Simulation summary

aqueous cleavage of the Si-O bond of Si(OSiH3)2(CH3)-OSiH3 (a cluster model of a low-k organosilicate) by NH2OH (by its O), 3 further explicit waters, etchant at 1 mol/L, associative path | LC-ωPBE-D3(BJ)/SMD//B3LYP-D4 (remark: this method missed its lab check) | free energy of activation ΔG_act (25 °C, max. rise from reactants or any prior minimum) 97.5 kJ/mol | log10 of the reaction rate per bond in 1/s from the Eyring equation at 25 °C with 1 M etchant -4.3
CHCHCCHO* → CHCHCCO* + H* on Ru(10-15) | rev-vdW-DF2 (remark: not checked against measurements) | ΔE_rxn (species adsorbed separately) -0.09 eV
rearranged form of amorphous Al2O3 with F, after adsorbing 0.9 HF per nm², removal of one surface atom as AlF3(g), 1.11 nm² cell | rev-vdW-DF2//r²SCAN+rVV10 (remark: not checked against measurements; a rebuilt layer, which a real surface needn't reach; an upper bound; one patch of a glass that a learned potential made) | ΔE_removal at the most favorable site found, with any ligands drawn from the surface 3.83 eV
amorphous InGaZnO4 with a low mass density of 5.53 g cm⁻³, O atom (of a hydroxyl; neighbours Zn at 1.99 Å (which has 4 O), Zn at 2.05 Å (4 O), In at 2.50 Å (4 O); H at 0.974 Å; 0.97 Å from the defect) at interstitial H (charge -1; as a hydroxyl; nearest metals Zn at 2.5 Å, Zn at 2.5 Å, In at 2.6 Å, Ga at 2.7 Å and Ga at 2.9 Å) | r2SCAN meta-GGA (remark: not checked against measurements; a learned potential made the glass; metals trap two of the electrons, and in HSE06 such forms are almost never as stable as charge +1; without the cell's charged background, about 0.2 eV higher per unit of positive charge; with the core hole its sign may differ) | initial-state O 1s core-level binding energy shift relative to the O average in the defect-free film -0.07 eV | initial-state O 1s core-level binding energy shift relative to the same atom in the defect-free structure 0.25 eV
reaction Ni(iPr-dad)2* → Ni(CH3CH(CH2)NCHCHNCH(CH3)CH3)(iPr-dad)* + H* on Ni-terminated δ-Ni2Si(100) (axes b < a < c), iPr-dad: 1,4-diisopropyl-1,4-diazabutadiene | RPBE//rev-vdW-DF2 (remark: the barrier may be too low, as DFT didn't follow the whole path) | energy of the activated complex relative to the reactant in the gas phase 1.20 eV
adsorbed CF3 on Mo(110) | r²SCAN+rVV10//rev-vdW-DF2 (remark: the same calculation in rev-vdW-DF2 missed its lab check) | formation energy w.r.t. HF(g) + CH4(g) + H2(g) 1.81 eV
(0001) surface of β-Si3N4 with NH2 and NH coverages of 6.0 and 6.0 nm⁻², I atom (bonded to Si) of intact adsorbed SiH2I2, coverage 0.67 per nm² | r²SCAN on r²SCAN+rVV10 geometries | ground-state QTAIM charge of I -0.60 e | q_Bader(I) with the core hole (hole charge included) 0.10 e | Bader electron gain ΔN of the adsorbate in response to core ionization (overestimates the transferred charge) 0.12
t-HfO2 (P42/nmc), stress-free | HSE06 hybrid DFT | shortest lattice parameter of the pseudocubic cell 5.058 angstrom | intermediate pseudocubic lattice parameter 5.058 angstrom | largest pseudocubic lattice parameter 5.187 angstrom
delta-SnAu, r2SCAN structure | r²SCAN + SOC + Boltzmann transport with a constant mean free path (remark: not checked against measurements) | transverse orbital magnetoresistance ratio averaged over three axes for field times mean free path of 100 T nm 1.1 % | transverse orbital magnetoresistance ratio averaged over three axes for field times mean free path of 1000 T nm 36 % | ordinary (orbital) longitudinal magnetoresistance averaged over three axes at a field–mean-free-path product of 100 T nm 0.38 % | ordinary (orbital) longitudinal magnetoresistance averaged over three axes at a field–mean-free-path product of 1000 T nm 13 %
reaction Rh(EtCp)* → Rh(cyclo[C(CHCH3)CHCHCHCH])* + H* on Rh(111) precovered with 4.0 N per nm², 1.01 nm² cell | optB88-vdW//rev-vdW-DF2 (remark: this method puts whole depositions too far uphill) | ΔE_rxn (species adsorbed separately) 0.44 eV
gaseous thiophene⁺, doublet, cation of: thiophene | ωB97X-D3(BJ) | lowest CH Hirshfeld group charge 0.14 e | highest sum of Hirshfeld atomic charges within one CH group 0.21 e | S partial atomic charge (Hirshfeld) 0.31 e | minimum Hirshfeld spin population of an individual CH moiety 0.09 | highest Hirshfeld spin density on any one CH group 0.40 | Hirshfeld atomic spin population of sulfur 0.01
Al(111) (clean surface), C atom (in C8H10O2Ru; bonded to 3 H and C; one of 2 alike) of the adsorbed product of the step Ru(dmbd)(CO)3 → Ru(dmbd)(CO)2* + CO* (dmbd = 2,3-dimethylbutadiene), coverage 0.91 per nm² | RPBE ΔSCF on r²SCAN+rVV10 geometries (remark: not checked against measurements; the product may have lower forms) | core-level C 1s binding-energy shift (relative to C bonded to 3 H and C in gaseous Ru(dmbd)(CO)3, after adding the adsorbate-free surface's work function) -1.74 eV
α-cristobalite SiO2(101) with 4.9 single silanols per nm², reaction O-H* + Zr(NEtMe)4 → O-Zr(NEtMe)3* + HNEtMe (first ligand exchange), 1.63 nm² cell | r²SCAN+rVV10 (remark: other bonds change too) | ΔZPE of reaction (separated reactants → separated products) 0.07 eV
an O vacancy with added F near the interface of amorphous HfO2 on amorphous InGaZnO4, 0.0 Å into the amorphous HfO2 from interface 1 | HSE06 hybrid DFT (remark: one site in one model; shallow levels aren't counted; includes a wider rearrangement of the stack) | Fermi-level-independent charge state in the band gap of amorphous InGaZnO4 1 e
Sc-doped anatase TiO2 (3 Sc substituting for Ti and 1 interstitial Sc per 16 formula units), lowest arrangement found, stress-free, space group P1, the ideal anatase cell's axes a ≤ b, single domain at 0 K and fixed strain | r²SCAN+rVV10 with PBEsol's Born charges and ε∞ (remark: this method missed its lab check; seems to include a switch that may be irreversible; the cell is polar, so this may be a frozen ferroelectric's response) | differential permittivity along a averaged over fields from −1 to +1 MV/cm 83.7 | field-induced polarization along a at 1 MV/cm (stiffer sense) 5.57 μC cm⁻² | energy storage density (ESD) at 1 MV/cm in the stiffer of the ±a directions 2.64 J/cm³ | field-induced polarization along a at 1 MV/cm (softer sense) 9.07 μC cm⁻² | Wst (1 MV/cm, E ∥ a, softer sense) 2.64 J/cm³
cleavage of the In–P bond by HBr in water for the In(OH)2(H2O)-PH2 cluster model of InP, 3 further explicit waters, etchant at 1 mol/L, its parts already together, a path on which the metal first binds the new group | PBE0-D3(BJ)/SMD//B3LYP-D4 (remark: this method missed its lab check; the change with temperature is unreliable; a lower path may exist; the metal has fewer neighbors than in many solids, so may react far more easily than its film; the metal may hold too few waters; ωB97M-V's barriers on metals are below measured ones) | log10 of the Eyring rate constant per bond (s⁻¹) at 80 °C and 1 M preassociated etchant -6.3
amorphous In-Ga oxide (In:Ga = 1:1), O atom (neighbours Ga at 1.86 Å (which has 5 O), Ga at 1.88 Å (6 O), In at 2.07 Å (4 O); 3.52 Å from the defect) at an O vacancy (charge 0; the missing O was bonded to 1 In and 3 Ga; nearest metals In at 1.5 Å, Ga at 1.6 Å, Ga at 2.7 Å, Ga at 2.7 Å and Ga at 3.1 Å), 1 eV broadening, energy scale calibrated to ZnO's measured peak | r²SCAN with half a core hole (remark: such values missed their lab check; a learned potential made the glass; includes a lasting rearrangement of the glass) | oxygen K-edge photoabsorption onset (defined by σ reaching 0.25 Mb) 532.26 eV | center of gravity of the O K-edge absorption from 528 to 548 eV 539.52 eV | oxygen K-edge absorption peak energy (1st of 4 peaks) 534.1 eV | O K-edge NEXAFS peak energy (2nd peak out of 4) 535.3 eV | energy position of peak 3 of 4 in the O K-edge absorption spectrum 539.5 eV | O K-edge NEXAFS peak position (4th of 4) 542.1 eV
organosilicate glass (SiCOH) with CH3/Si = 1/3 (Si30C10O55H30 model), one Xe atom, at one cell's lowest site, centred 2.55 Å from the nearest atom of the undisturbed glass, closest contact Xe to H 3.04 Å | rev-vdW-DF2 on r²SCAN+rVV10 geometries (remark: not checked against measurements; the glass is a bond-switching model) | ΔE_sol (free gas → dissolved state, negative if exothermic) -0.18 eV
HI* on Al-terminated θ-CuAl2(001) | detailed balance with unit sticking on r²SCAN+rVV10//rev-vdW-DF2 (remark: the same calculation in rev-vdW-DF2 missed its lab check on binding energies; some starts fell apart, so it may be short-lived) | log10(kd/s⁻¹) for desorption at 200 °C 11.7 | log10(kd/s⁻¹) for desorption at 300 °C 12.1 | log10(kd/s⁻¹) for desorption at 400 °C 12.4
an extra Cu atom in amorphous In2O3, Fermi level at mid-gap | r2SCAN meta-GGA (remark: not checked against measurements; a learned potential made the glass) | energetically favored charge state 2 e
h-BN in P63/mmc, H_i-Si_B, at the measured lattice, charge 0, C3v symmetry, atom: the defect's H, with 1 Si as neighbours | r2SCAN meta-GGA | maximum eigenvalue of the atom's 3×3 on-site Hessian block (all other atoms frozen) 23.2 eV/Å² | second-largest eigenvalue of the single-atom Hessian (all other atoms frozen) 2.31 eV/Å² | on-site force constant along the softest direction (all other atoms fixed) 2.29 eV/Å² | ΔZPE (H − D, harmonic approximation) 72 meV
ferroelectric Pca2_1 Hf0.5Zr0.5O2(001) film sandwiched between Mo(110) electrodes under short-circuit conditions, 8 cation planes thick, ordered alloy, bcc Mo strained to fit the film, abrupt single-domain model, polarization counted from cubic fluorite, with 1/6 O removed for each outermost cation at its top interface, polarized away from the top interface, at the interface that the polarization points toward | r²SCAN+rVV10 (remark: not checked against measurements; the film reconstructed here) | distance along the interface normal from the film's last cations to the 1st electrode layer 2.58 angstrom | Δz_buckling (first electrode layer) 0.31 angstrom | net Bader charge on the half of the electrode adjacent to the interface 0.40 e/nm² | average Bader charge of the film's outermost O atoms -1.26 e | furthest extent of the film's oxygen beyond its last cation layer towards the electrode 1.07 angstrom
dissociative ionization of gaseous SiI4 into SiI3 + I⁺ + 2 e⁻ by electron impact | ωB97M-V//ωB97X-D3(BJ) (remark: not checked against measurements) | thermochemical threshold Eth(0 K) 13.10 eV
gas-phase reaction TaCl4 → TaCl3 + Cl | ωB97M(2)//PBE0-D3(BJ) (remark: a ground state's spin is unsure) | ΔrH(298 K) 419.8 kJ/mol